DFT results

[RS-DDH] NaHClBr in Cm, Te substituting for Br, 1 in 9: computed gap between filled and empty levels = 3.574 eV, net spin moment of the cell = 1 μB, largest spin moment on one atom = 0.612 μB
[DFT (PBEsol)] cubic BaB6 in Pm-3m, cubic, Sr substituting for Ba, 1 out of 8: computed gap between filled and empty levels = 0.000 eV
[SOGGA11] monoclinic Pb5S2SeTe2 in C2, monoclinic, Bi substituting for S (site 1 of 2), 1 out of 6: computed gap between filled and empty levels = 0.000 eV
[rVV10] triclinic Ga8TeSe5S2 in P1, triclinic, Ge substituting for Ga (site 6 of 8), 1 out of 16 (remark: doubtful: the moment doesn't fit the electron count, so bands are partly filled on this k-mesh): computed gap between filled and empty levels = 0.000 eV
[hybrid DFT (HSE06)] tetragonal Fr2PtH2 in I4/mmm, tetragonal, Rh substituting for Pt, 1 out of 5: computed gap between filled and empty levels = 1.250 eV, net spin moment of the cell = 1 μB, largest spin moment on one atom = 0.663 μB
[BLYP] Sn2Ge7Si3 in Cm, Al substituting for Si (next to 2 Ge and 2 Si), 11.1% Al: computed gap between filled and empty levels = 0.000 eV
[DFT (PBEsol)] ScIn5CN5 in P1, far pair (remark: doubtful: the moment doesn't fit the electron count, so bands are partly filled on this k-mesh): computed gap between filled and empty levels = 0.000 eV
[hybrid DFT (HSE06)] 8H-ZnS in P63mc, Bi substituting for S (site 1 of 4), 1 in 32: computed gap between filled and empty levels = 0.000 eV
[hybrid DFT (HSE06)] triclinic K6CuSi2O8 in P-1, triclinic, P substituting for O (site 4 of 4), 1 out of 16 (remark: doubtful: two programs disagree under PBEsol): computed gap between filled and empty levels = 1.606 eV, net spin moment of the cell = 3 μB
[hybrid DFT (HSE06)] α-Ge, Pt substitutional, 1 out of 32 (remark: doubtful: a missing or small moment may come from starting with too little spin, or none): computed gap between filled and empty levels = 0.000 eV
[rVV10] ZrSSe in P3m1, As substituting for Se (site 4 of 4), 25% As: computed gap between filled and empty levels = 0.000 eV
[DFT (PBEsol)] Sn3S4Se2, P substituting for Se in a sheet, 25% P-doped: computed gap between filled and empty levels = 0.000 eV
[hybrid DFT (HSE06)] monoclinic As2Te3, Co substituting for Te (site 3 of 3), 1 out of 18: computed gap between filled and empty levels = 0.000 eV
[DFT (LDA)] monoclinic In8P3AsSb4 in Pm, monoclinic, neutral As on the Sb site (site 1 of 4), 32 atoms per supercell: computed gap between filled and empty levels = 0.000 eV
[revTPSS] Nb2Rh2InSb in I-42d, neutral Rh-on-Sb antisite, 24-atom cell: computed gap between filled and empty levels = 0.000 eV
[DFT (PBEsol)] inverse perovskite Ca3SnO, Br substituting for O, 1 out of 8: computed gap between filled and empty levels = 0.000 eV
[sX-LDA] FeSi-type CoSi: computed gap between filled and empty levels = 0.000 eV
[DFT (r2SCAN)] hexagonal Ba2Ag2AsSb in P-6m2, hexagonal: computed gap between filled and empty levels = 0.097 eV
[hybrid DFT (HSE06)] triclinic Sn3Ge2Si2 in P1, triclinic, neutral Ge on the Sn site (next to 3 Ge and 1 Sn), 28 atoms per supercell: computed gap between filled and empty levels = 0.158 eV
[HSE06+D3(BJ)] monoclinic TeOSe in P21/m, monoclinic, P substituting for Se, 1 out of 8: computed gap between filled and empty levels = 0.999 eV, net spin moment of the cell = 1 μB, largest spin moment on one atom = 0.530 μB
[r2SCAN0] orthorhombic MgSiN2, Re substituting for Mg, 12.5% Re-doped: computed gap between filled and empty levels = 2.863 eV, net spin moment of the cell = 1 μB
[DFT (PBEsol)] triclinic CdSnPSb in P1, triclinic, Si substituting for Sn, 1 out of 10: computed gap between filled and empty levels = 0.020 eV
[AM05] Ge2Si3 in Cm, neutral Ge vacancy (site 3 of 4), 30-atom cell: computed gap between filled and empty levels = 0.000 eV
[DFT (LDA)] triclinic In4Ga3As3Sb4 in P1, triclinic: computed gap between filled and empty levels = 0.100 eV